Calculated properties

A (10-14)-oriented surface of rhombohedral Sr2HgO3 in R-3m, rhombohedral was studied in r²SCAN+rVV10, where its ionization potential equals 4.53 eV.
hexagonal Li2CaOS in P63/mmc, hexagonal was studied in r²SCAN+rVV10, where its net magnetic moment μ equals 0.00 Bohr magnetons per atom.
monoclinic Cu6Cd6Al5SnS18 in Pm, monoclinic (nonmagnetic calculation) was studied in r²SCANh, where its calculated VBM–CBM gap equals 0.71 eV.
The (123) surface of Na14Li in I4/m was studied in DFT (r2SCAN), where its WF equals 2.94 eV.
orthorhombic PbGaF7 in Imma, orthorhombic was studied in r²SCAN+rVV10, where its elastic shear modulus equals 23 GPa and its modulus of elasticity equals 57 GPa.
Within DFT (r2SCAN), a (101)-oriented surface of orthorhombic HfCu6Zn2Al2Si2 in Immm, orthorhombic (remark: on the HfCu2Al2 side of (101), nearest to Cu and Hf) is found to have an activation barrier Ea for NH3(ads) dissociation calculated with the r2SCAN functional of 0.89 eV, a r2SCAN transition-state energy for NH3 dissociation of -0.38 eV and an E_ads(dissociated NH3, adjacent fragments, r2SCAN) of -1.45 eV.
Within DFT (r2SCAN), a (010)-oriented surface of epsilon-Cu3Sn in Cmcm, orthorhombic is found to have a r²SCAN adsorption energy of H of -0.38 eV, a ΔE_CO* (r2SCAN) of -0.81 eV and a r2SCAN adsorption energy of H relative to that of CO of 0.43 eV.
Ca2(O2)(OH)2 in R-3m was studied in DFT (r2SCAN), where its formation enthalpy equals -2.02 eV per atom.